{"formula": "CH₃-functionalized a-SiO₂ with 4.1 Si-CH₃ sites per nm²", "case": "O atom (in O4Ru; bonded to Ru, and to Si of the surface) of reacted RuO4 (turned into CH3O4Ru (with CH3 from the slab, on Si)), surface coverage 0.69 nm⁻²", "xc": "PBEsol ΔSCF on r²SCAN+rVV10 geometries", "remark": "its lab check passed, but had no case like this; one small patch, and a learned potential made the glass; other products may be lower", "BE(O 1s) relative to E_vac of the surface prior to adsorption (single-line experimental calibration) [eV]": 537.07, "O 1s binding energy shift relative to the substrate peak [eV]": -0.24}